First-principles data

According to RPBE on rescaled r2SCAN geometries, an isolated [2-1-10] nanowire with a diameter of 0.65 nm, made of VSi2 [P6222] (12 atoms per unit cell, composition V4Si8, T = 300 K, transport along the wire axis) (remark: not checked against measurements; partly reconstructed from the ideal cut; functionals differ widely on its moments) has a ballistic conductance of 1.81 G₀, a ballistic conductance per cross-sectional area of 0.414 ×10¹⁵ S/m², a ratio to the bulk's ballistic conductance per area of 0.994, a ratio to the bulk's conductivity (at the same constant relaxation time) of 1.39 and a share of the ballistic conductance in the better-conducting spin channel of 56 %.